| Formula | Symmetry | System | Theory | Remark | Result |
|---|---|---|---|---|---|
| C9H5F3MoO3 | P1 | at 4 GPa | PET-OMat-S+D3(BJ) (machine-learned potential) | - | lowest zone-center optical phonon frequency (negative if imaginary) 67.58 1/cm |
| YGaGe | P63/mmc | - | r²SCAN | - | DOS within ~0.2 eV of EF 0.282 states/eV per atom |
| TaFeIrNi | Pmmm | - | GGA-PBEsol | - | ρ 15.57 g/cc; mean nearest-neighbour distance 2.623 Å; a-axis lattice constant 3.693 Å; lattice constant b 3.726 Å; lattice parameter c 3.780 Å; average Fe-site bond length (12 nearest neighbors) 2.640 Å |
| Nb4Co3Ni3Cu2 | Pm | - | PET-OMat-S (machine-learned potential) | - | formation energy -0.10 eV atom⁻¹ |
| CaMn2NbO6 | P1 | - | PBEsol+DMFT | - | calculated energy gap 2.12 eV |
| Hf3Mo2C2N3 | R3m | - | MACE-MPA-0 (machine-learned potential) | without LO-TO splitting | ω_max(Γ) 542 1/cm |
| MgCdZn4Se6 | P3m1 | uniaxial strain ∥ [1-100]: -1.5% | MS-PBEl | - | calculated lowest direct bandgap 1.268 eV |
| Ag2Sc2Te3Se | Pc | - | GGA-PBEsol | - | effective mass of electrons 1.07 mₑ |
| C16H24Cl4CuN2 | C2 | - | PBEsol+SOC | - | maximum atom-resolved spin moment 0.478 μB; maximum absolute m_orb over all atomic sites 0.024 μB |
| Hf4SnS10 | C2/m | - | SCAN | doubtful: it includes the strain energy of another functional's geometry | formation energy -1.51 eV atom⁻¹ |
| Pb2CdSnTe4 | R3m | uniaxial strain ∥ [0001]: -0.5% | r²SCAN | - | E(ε) − E(0) 0.118 meV per atom; uniaxial tensile stress (negative in compression) -0.207 GPa |
| Ba2CaAu | Pmmn | - | r²SCAN | doubtful | a-axis lattice constant 4.256 Å |